DFT results

antiperovskite Y$_{3}$TlC / r²SCAN / states at the Fermi level 0.055 per eV per atom
La$_{5}$Pt$_{2}$Au$_{2}$ (Cmce) / r²SCAN / states at the Fermi level 0.95 per eV per atom
Sr$_{3}$CuSn$_{3}$ (C2/m) / r²SCAN / states at the Fermi level 0.29 per eV per atom
ZnNb$_{2}$Se$_{4}$ (C2/m) / r²SCAN / states at the Fermi level 0.35 per eV per atom
Ti2AgIn3 (P4/mmm) / r²SCAN / states at the Fermi level 0.54 per eV per atom
ScHfZr$_{2}$P$_{4}$ (P2/m) / r²SCAN / states at the Fermi level 0.40 per eV per atom
Sr2PdAu3Sn4 (P-4m2) / r²SCAN / states at the Fermi level 0.43 per eV per atom
SrAg$_{4}$Zn$_{2}$ (I4/mmm) / r²SCAN / states at the Fermi level 0.34 per eV per atom
LaY$_{2}$SnC (P4/mmm) / r²SCAN / states at the Fermi level 0.46 per eV per atom
CrZn$_{2}$Al (P4/mmm) / r²SCAN / states at the Fermi level 0.28 per eV per atom
La$_{2}$CoCuAg (P2$_{1}$/m) / r²SCAN / states at the Fermi level 0.70 per eV per atom
Sc$_{8}$CAs$_{3}$Se$_{3}$ (R$\bar{3}$m) / r²SCAN / states at the Fermi level 0.66 per eV per atom
La2TiIr3Ge4 (P-4m2) / r²SCAN / states at the Fermi level 0.68 per eV per atom
Pd2Pt7CuSb2 (Cmmm) / r²SCAN / states at the Fermi level 0.65 per eV per atom
ordered Li$_{2}$Mg$_{0.5}$Zn$_{0.5}$Pt (P$\bar{4}$m2) / r²SCAN / states at the Fermi level 0.27 per eV per atom
La$_{12}$Co$_{7}$Al (R$\bar{3}$) / r²SCAN / states at the Fermi level 0.81 per eV per atom